DFT results

We ran r2SCAN+rVV10 on the reaction Si-H + HBr → Si-Br + H2 of one molecule with one Si-H bond in hydrogenated silicon nitride glass (SiN:H, H atomic fraction 20%) represented by Si₄₄N₆₂H₂₆ (one site selected for low TS energy, d(Si–H) = 1.47 Å, attacked Si with 1 H and 3 N neighbors, leaving H with 1 Si) (remark: this method missed its lab check on reaction energies; the glass is a bond-switching model; the molecule splits at another bond first) and found that its ΔG of reaction with the byproduct outgassed at 25 °C, 1 bar per gas is 0.03 eV, its ΔG of reaction with the byproduct outgassed at 400 °C, 1 bar per gas is 0.12 eV and its ΔG of reaction with the byproduct outgassed at 900 °C, 1 bar per gas is 0.21 eV. We ran r2SCAN+rVV10 on the reaction Si-O + NH3 → Si-NH2 + H-O of one molecule with one Si-O bond in vitreous Al₂SiO₅ (at one 1.61 Å bond of the attacked SiO4 unit, selected for low transition-state energy, the leaving O bridging 1 Si and 1 Al at an angle of 122°) (remark: this method missed its lab check on reaction energies; a learned potential made the glass; other bonds change too; the search is unsure in glasses with a metal; the attacked bond doesn't fully break) and found that its free energy change of the reaction at 25 °C with every gaseous species at 1 bar is 0.93 eV, its free energy change of the reaction at 400 °C with every gaseous species at 1 bar is 1.59 eV and its free energy change of the reaction at 900 °C with every gaseous species at 1 bar is 2.43 eV. We ran r2SCAN+rVV10 on the reaction Si-N + H2 → Si-H + H-N of one molecule with one Si-N bond in silicon-rich hydrogenated amorphous silicon nitride (SiN:H) with 13% H (modelled as Si52N56H16) (at one 1.85 Å bond picked for a low transition state, with the attacked Si bonded to 4 N, and the leaving N to 3 Si at angles of 110° and 131° to the bond) (remark: this method missed its lab check on reaction energies; the glass is a bond-switching model) and found that its free energy change of the reaction at 25 °C with every gaseous species at 1 bar is 0.16 eV, its free energy change of the reaction at 400 °C with every gaseous species at 1 bar is 0.66 eV and its free energy change of the reaction at 900 °C with every gaseous species at 1 bar is 1.33 eV. We ran r2SCAN+rVV10 on the reaction Hf-O + HF → Hf-F + H-O of one molecule with one Hf-O bond in vitreous HfO₂ (one bond chosen as representative, 2.01 Å long, coordination 5 O at the attacked Hf and 3 Hf at the leaving O, angles to the bond at that O 104° and 137°) (remark: this method missed its lab check on reaction energies; a learned potential made the glass; other bonds change too; the search is unsure in glasses with a metal; the molecule splits at another bond first; the attacked bond doesn't fully break) and found that its free energy change of the reaction at 25 °C with every gaseous species at 1 bar is 0.30 eV, its free energy change of the reaction at 400 °C with every gaseous species at 1 bar is 0.90 eV and its free energy change of the reaction at 900 °C with every gaseous species at 1 bar is 1.67 eV. We ran r2SCAN+rVV10 on the reaction Zr-O + H2O → Zr-OH + H-O of one molecule with one Zr-O bond in amorphous ZrO2 (at one 2.01 Å bond picked for a low transition state, with the attacked Zr bonded to 7 O, and the leaving O to 2 Zr at an angle of 150° to the bond) (remark: this method missed its lab check on reaction energies; a learned potential made the glass; other bonds change too; the search is unsure in glasses with a metal; the molecule falls apart with next to no barrier; the attacked bond doesn't fully break) and found that its free energy change of the reaction at 25 °C with every gaseous species at 1 bar is -0.14 eV, its free energy change of the reaction at 400 °C with every gaseous species at 1 bar is 0.51 eV and its free energy change of the reaction at 900 °C with every gaseous species at 1 bar is 1.33 eV. We ran r2SCAN+rVV10 on the reaction Si-N + HBr → Si-Br + H-N of one molecule with one Si-N bond in hydrogenated amorphous silicon carbonitride (SiCN:H) with 39% H (modelled as Si36N22C28H54) (at one 1.77 Å bond picked as typical, with the attacked Si bonded to 3 N and 1 C, and the leaving N to 3 Si at angles of 118° and 122° to the bond) (remark: this method missed its lab check on reaction energies; the glass is a bond-switching model) and found that its free energy change of the reaction at 25 °C with every gaseous species at 1 bar is -0.09 eV, its free energy change of the reaction at 400 °C with every gaseous species at 1 bar is 0.49 eV and its free energy change of the reaction at 900 °C with every gaseous species at 1 bar is 1.24 eV. When the reaction Si-CH3 + NH3 → Si-NH2 + CH4 of one molecule with one Si-CH3 bond in hydrogenated amorphous silicon-carbon alloy (a-SiC:H) with 42 at.% H (model composition Si₄₀C₄₄H₆₀) (at one 1.87 Å bond picked for a low transition state, with the attacked Si bonded to 1 H and 3 C, and the leaving C to 3 H and 1 Si at angles of 107°, 112° and 114° to the bond) is calculated with r2SCAN+rVV10 (remark: this method missed its lab check on reaction energies; the glass is a bond-switching model), the ΔG of reaction with the byproduct outgassed at 25 °C, 1 bar per gas is -0.61 eV, the ΔG of reaction with the byproduct outgassed at 400 °C, 1 bar per gas is -0.58 eV and the ΔG of reaction with the byproduct outgassed at 900 °C, 1 bar per gas is -0.53 eV. We ran r2SCAN+rVV10 on the reaction As-As + H2O → As-OH + H-As of one molecule with one As-As bond in amorphous As2Se3 (at one 2.48 Å bond picked as typical, with the attacked As bonded to 2 Se and 1 As, and the leaving As to 2 Se and 1 As at angles of 87° and 88° to the bond) (remark: this method missed its lab check on reaction energies; a learned potential made the glass) and found that its free energy change of the reaction at 25 °C with every gaseous species at 1 bar is 1.33 eV, its free energy change of the reaction at 400 °C with every gaseous species at 1 bar is 1.93 eV and its free energy change of the reaction at 900 °C with every gaseous species at 1 bar is 2.66 eV. When the reaction Si-O + H2S → Si-SH + H-O of one molecule with one Si-O bond in vitreous SiO₂ (attack on Si bonded to 4 O, cleaving one typical 1.61 Å bond to O that bridges 2 Si at 158°) is calculated with r2SCAN+rVV10 (remark: this method missed its lab check on reaction energies; a learned potential made the glass), the free energy change of the reaction at 25 °C with every gaseous species at 1 bar is 2.13 eV, the free energy change of the reaction at 400 °C with every gaseous species at 1 bar is 2.73 eV and the free energy change of the reaction at 900 °C with every gaseous species at 1 bar is 3.49 eV. We ran r2SCAN+rVV10 on the reaction Si-Si + HF → Si-F + H-Si of one molecule with one Si-Si bond in amorphous Si₄₀O₇₀ cell representing SiOₓ at x = 1.75 (one site selected for a low-lying transition state, d(Si–Si) = 2.37 Å, attacked Si with 3 O and 1 Si neighbors, leaving Si with 3 O and 1 Si, ∠ at the latter = 107°, 110° and 112° from this bond) (remark: this method missed its lab check on reaction energies; the glass is a bond-switching model) and found that its free energy change of the reaction at 25 °C with every gaseous species at 1 bar is -1.12 eV, its free energy change of the reaction at 400 °C with every gaseous species at 1 bar is -0.52 eV and its free energy change of the reaction at 900 °C with every gaseous species at 1 bar is 0.26 eV. We ran r2SCAN+rVV10 on the reaction Si-CH3 + HCl → Si-Cl + CH4 of one molecule with one Si-CH3 bond in Si₃₀C₁₀O₅₅H₃₀ supercell representing OSG (SiCOH) with 1 terminal methyl per 3 Si (one site picked for a low-lying TS, d(Si–C) = 1.84 Å, attacked Si bound to 3 O + 1 C, leaving C to 3 H + 1 Si, ∠Si–C–X = 111°, 111°, 111°) (remark: this method missed its lab check on reaction energies; the glass is a bond-switching model) and found that its ΔG of reaction with the byproduct outgassed at 25 °C, 1 bar per gas is -0.91 eV, its ΔG of reaction with the byproduct outgassed at 400 °C, 1 bar per gas is -0.86 eV and its ΔG of reaction with the byproduct outgassed at 900 °C, 1 bar per gas is -0.76 eV. When the reaction Si-O + H2 → Si-H + H-O of one molecule with one Si-O bond in amorphous SiO₂ network averaging 1/6 OH group per Si atom (model stoichiometry Si₃₆O₇₅H₆) (scission of one 1.63 Å bond chosen for its low-energy product, with 4 O around the attacked silicon and 2 Si subtending 125° at the leaving oxygen) is calculated with r2SCAN+rVV10 (remark: this method missed its lab check on reaction energies; the glass is a bond-switching model), the free energy change of the reaction at 25 °C with every gaseous species at 1 bar is 1.12 eV, the free energy change of the reaction at 400 °C with every gaseous species at 1 bar is 1.57 eV and the free energy change of the reaction at 900 °C with every gaseous species at 1 bar is 2.17 eV. When the reaction Si-N + H2 → Si-H + H-N of one molecule with one Si-N bond in vitreous Si₂N₂O (cleavage of one typical 1.69 Å bond between the attacked Si (bonded to 1 O, 3 N) and N (bonded to 3 Si, at 90° and 156° to the cleaved bond)) is calculated with r2SCAN+rVV10 (remark: this method missed its lab check on reaction energies; a learned potential made the glass; the attacked bond doesn't fully break), the free energy change of the reaction at 25 °C with every gaseous species at 1 bar is 2.72 eV, the free energy change of the reaction at 400 °C with every gaseous species at 1 bar is 3.22 eV and the free energy change of the reaction at 900 °C with every gaseous species at 1 bar is 3.90 eV. We ran r2SCAN+rVV10 on the reaction Hf-O + H2O → Hf-OH + H-O of one molecule with one Hf-O bond in vitreous HfSiO₄ (single typical site, bond length 1.98 Å, target Hf coordination: 6 O, leaving O coordination: 1 Si and 1 Hf, angle to the bond at O: 134°) (remark: this method missed its lab check on reaction energies; a learned potential made the glass; other bonds change too; the search is unsure in glasses with a metal; the attacked bond doesn't fully break) and found that its free energy change of the reaction at 25 °C with every gaseous species at 1 bar is 0.52 eV, its free energy change of the reaction at 400 °C with every gaseous species at 1 bar is 1.15 eV and its free energy change of the reaction at 900 °C with every gaseous species at 1 bar is 1.95 eV. We ran r2SCAN+rVV10 on the reaction P-O + HF → P-F + H-O of one molecule with one P-O bond in BPSG with an atomic ratio B:P:Si = 3:2:14 (modeled as Si₂₈B₆P₄O₇₅) (for cleavage of one typical 1.56 Å bond between the P under attack (bound to 4 O) and the departing O (bound to 1 P and 1 Si, bond angle 134°)) (remark: this method missed its lab check on reaction energies; the glass is a bond-switching model) and found that its free energy change of the reaction at 25 °C with every gaseous species at 1 bar is 0.87 eV, its free energy change of the reaction at 400 °C with every gaseous species at 1 bar is 1.45 eV and its free energy change of the reaction at 900 °C with every gaseous species at 1 bar is 2.20 eV. When the reaction Si-O + H2 → Si-H + H-O of one molecule with one Si-O bond in methyl-terminated OSG (SiCOH) with Me/Si ≈ 0.67 (Si₂₇C₁₈O₄₅H₅₄ cell) (attack at the Si of one SiO3C1 unit, 1.64 Å bond taken as typical, leaving O shared by 2 Si with a bridging angle of 138°) is calculated with r2SCAN+rVV10 (remark: this method missed its lab check on reaction energies; the glass is a bond-switching model), the free energy change of the reaction at 25 °C with every gaseous species at 1 bar is 1.70 eV, the free energy change of the reaction at 400 °C with every gaseous species at 1 bar is 2.16 eV and the free energy change of the reaction at 900 °C with every gaseous species at 1 bar is 2.76 eV. We ran r2SCAN+rVV10 on the reaction Si-O + H2 → Si-H + H-O of one molecule with one Si-O bond in amorphous SiOCN (hydrogen content 11 at.%, cell composition Si₄₀O₄₀N₁₈C₁₀H₁₄) (one representative bond, r = 1.63 Å, attacked atom Si (neighbors O ×2, N ×1, C ×1), leaving atom O (neighbors Si ×2, bond angle 126°)) (remark: this method missed its lab check on reaction energies; the glass is a bond-switching model; the attacked bond doesn't fully break) and found that its free energy change of the reaction at 25 °C with every gaseous species at 1 bar is 2.67 eV, its free energy change of the reaction at 400 °C with every gaseous species at 1 bar is 3.17 eV and its free energy change of the reaction at 900 °C with every gaseous species at 1 bar is 3.84 eV. We ran r2SCAN+rVV10 on the reaction Si-N + H2 → Si-H + H-N of one molecule with one Si-N bond in amorphous SiBCN (hydrogen content 8 at.%, cell composition Si₂₈B₂₄N₅₄C₈H₁₀) (one typical site with d(Si–N) = 1.75 Å, CN(attacked Si) = 4 N, CN(leaving N) = 1 B + 2 Si, angles at N = 109° and 129° to this bond) (remark: this method missed its lab check on reaction energies; the glass is a bond-switching model; other bonds change too; this glass's gap and easiest reactions may be those of defects; the attacked bond doesn't fully break) and found that its free energy change of the reaction at 25 °C with every gaseous species at 1 bar is 2.64 eV, its free energy change of the reaction at 400 °C with every gaseous species at 1 bar is 3.17 eV and its free energy change of the reaction at 900 °C with every gaseous species at 1 bar is 3.90 eV. We ran r2SCAN+rVV10 on the reaction Si-C + H2 → Si-H + H-C of one molecule with one Si-C bond in hydrogen-free silicon oxycarbide glass with 9 atomic percent carbon (simulated as Si₄₂C₁₀O₆₄) (attack at Si with 2 O and 2 C nearest neighbors, breaking a typical 1.89 Å bond to C, which has 4 Si neighbors and bond angles of 84°, 103° and 112° with that bond) (remark: this method missed its lab check on reaction energies; the glass is a bond-switching model) and found that its free energy change of the reaction at 25 °C with every gaseous species at 1 bar is 1.25 eV, its free energy change of the reaction at 400 °C with every gaseous species at 1 bar is 1.76 eV and its free energy change of the reaction at 900 °C with every gaseous species at 1 bar is 2.46 eV. We ran r2SCAN+rVV10 on the reaction P-O + H2O → P-OH + H-O of one molecule with one P-O bond in glassy phosphosilicate network of composition Si₃₂P₄O₇₄ with 0.125 P atoms per Si (at one 1.58 Å bond picked for a low transition state and for a low product, with the attacked P bonded to 4 O, and the leaving O to 1 P and 1 Si at an angle of 147° to the bond) (remark: this method missed its lab check on reaction energies; the glass is a bond-switching model; other bonds change too) and found that its free energy change of the reaction at 25 °C with every gaseous species at 1 bar is -0.27 eV, its free energy change of the reaction at 400 °C with every gaseous species at 1 bar is 0.36 eV and its free energy change of the reaction at 900 °C with every gaseous species at 1 bar is 1.16 eV. We ran r2SCAN+rVV10 on the reaction Ga-O + HF → Ga-F + H-O of one molecule with one Ga-O bond in vitreous InGaZnO₄ (at one 1.92 Å bond picked as typical, with the attacked Ga bonded to 5 O, and the leaving O to 1 Ga, 2 Zn and 1 In at angles of 102°, 105° and 109° to the bond) (remark: this method missed its lab check on reaction energies; a learned potential made the glass; other bonds change too; the search is unsure in glasses with a metal; the molecule falls apart with no barrier; the attacked bond doesn't fully break; includes a lasting rearrangement of the glass) and found that its free energy change of the reaction at 25 °C with every gaseous species at 1 bar is -0.31 eV, its free energy change of the reaction at 400 °C with every gaseous species at 1 bar is 0.27 eV and its free energy change of the reaction at 900 °C with every gaseous species at 1 bar is 1.02 eV. When the reaction Si-C + HCl → Si-Cl + H-C of one molecule with one Si-C bond in organosilicate glass (SiCOH) with 25% of its bridges as Si-CH₂-Si (Si₃₂C₁₆O₄₈H₃₂ model) (attack on Si bonded to 2 O and 2 C, cleaving one typical 1.86 Å bond to C that carries 2 H and 2 Si, at 107°, 110° and 115° to that bond) is calculated with r2SCAN+rVV10 (remark: this method missed its lab check on reaction energies; the glass is a bond-switching model), the free energy change of the reaction at 25 °C with every gaseous species at 1 bar is 0.88 eV, the free energy change of the reaction at 400 °C with every gaseous species at 1 bar is 1.47 eV and the free energy change of the reaction at 900 °C with every gaseous species at 1 bar is 2.24 eV. We ran r2SCAN+rVV10 on the reaction Al-O + H2O → Al-OH + H-O of one molecule with one Al-O bond in vitreous Zr₂Al₂O₇ (local environment of one typical 2.08 Å bond: 5 O around the attacked Al, 2 Al and 2 Zr around the departing O, with angles of 91°, 94° and 109° to the bond at the latter) (remark: this method missed its lab check on reaction energies; a learned potential made the glass; other bonds change too; the search is unsure in glasses with a metal) and found that its free energy change of the reaction at 25 °C with every gaseous species at 1 bar is 1.20 eV, its free energy change of the reaction at 400 °C with every gaseous species at 1 bar is 1.85 eV and its free energy change of the reaction at 900 °C with every gaseous species at 1 bar is 2.69 eV. We ran r2SCAN+rVV10 on the reaction Si-O + NH3 → Si-NH2 + H-O of one molecule with one Si-O bond in vitreous MgSiO₃ (local environment of one typical 1.61 Å bond: 4 O around the attacked Si, 1 Si and 3 Mg around the departing O, with angles of 82°, 99° and 113° to the bond at the latter) (remark: this method missed its lab check on reaction energies; a learned potential made the glass; other bonds change too; the search is unsure in glasses with a metal; the attacked bond doesn't fully break) and found that its free energy change of the reaction at 25 °C with every gaseous species at 1 bar is 1.96 eV, its free energy change of the reaction at 400 °C with every gaseous species at 1 bar is 2.61 eV and its free energy change of the reaction at 900 °C with every gaseous species at 1 bar is 3.44 eV.